Simulation summary

Formula & Space group & Method & Theoretical direct band gap [eV] \\
\hline
orthorhombic CH$_{3}$Cl & No. 36 & TASK & 7.654 \\